Calculations on Y migration by the vacancy mechanism in Pd2Si (P-62m) (on Pd's site, paired with a vacancy of Pd) with RPBE on r2SCAN geometries (remark: the same calculation in r2SCAN missed its lab check) yield an activation energy of diffusion at a fixed vacancy concentration of 0.86 eV.
With r2SCAN, we obtain for Si migration by the vacancy mechanism in ScAl (Pm-3m) (starting from Si on Sc's site and a vacancy of Sc, whose lowest pair has Si moved to Al's site) (remark: this method missed its lab check; the whole cell distorts, so it may depend on the cell's size; may not be converged with the cell's size) an activation energy of diffusion at a fixed vacancy concentration of 0.89 eV.